We ran r2SCAN on GeAsTe [P3m1] and found that its average volume per atom is 27.0 Å³/atom.
When K2CdSnS4 [C2] is calculated with r2SCAN, the magnetic moment is 0.00 Bohr magnetons per atom.
We ran GW (G0W0 from r2SCAN) on Na5(CN2)2(N3) [I4/mmm] (start: r²SCAN) and found that its calculated E_gap is 5.55 eV.
When SrCdC4 [Fmmm] is calculated with r2SCAN, the magnetic moment is 0.00 Bohr magnetons per atom.
We ran PBEsol on Ba2Al2GeSi [P-6m2] and found that its intrinsic resistivity at 300 K is 118.3 μΩ-cm.
We ran r2SCAN on VBe [P4/mmm] and found that its average volume per atom is 10.8 Å³/atom.
When MnCd2P2 [C2/m] is calculated with r2SCAN+rVV10, the ρ is 5.74 g/cc, the energy above the convex hull of competing phases is 175 meV per atom and the cohesive energy of the solid is 2.76 eV atom⁻¹.
When NaLi2Sb [F-43m] is calculated with r2SCAN, the ion-clamped dielectric constant is 8.64, the lowest optical phonon frequency at Γ is 100 cm-1, the highest zone-centre vibrational frequency including the LO shift is 284 cm-1 and the average frequency ω_avg of the polar lattice vibrations is 100 cm-1.
We ran r2SCAN on rhombohedral PZO [R3m] and found that its static dielectric constant is 41.5. When PbZrO3 (Pbam) is measured, the static permittivity is 200.
When LiBH4 (lithium tetrahydroborate) [I-4] is calculated with r2SCAN, the heat of formation is -0.35 eV atom⁻¹. When LiBH4 (Pnma) is measured, the formation enthalpy is -194 kJ/mol.
We ran r2SCAN on NiSi4 [R-3m] (no spin) and found that its average volume per atom is 16.6 Å³/atom.
We ran r2SCAN on CaIn4P4 [P63mc] (no spin) and found that its calculated direct band gap is 0.96 eV.
When NaCa3SbO6 [C2] is calculated with r2SCAN, the average volume per atom is 13.9 Å³/atom.
When MgIn2Se4 (magnesium indium selenide) [R-3m] is calculated with r2SCAN, the conduction-band effective mass is 0.16 m_0.
When Sr2InI4Br [I4/mcm] is calculated with r2SCAN+rVV10, the ρ is 4.96 g/cc, the energy above the convex hull of competing phases is 46 meV per atom and the cohesive energy of the solid is 3.37 eV atom⁻¹.
We ran r2SCAN on LiPd4H5 [I4/m] and found that its average volume per atom is 8.5 Å³/atom.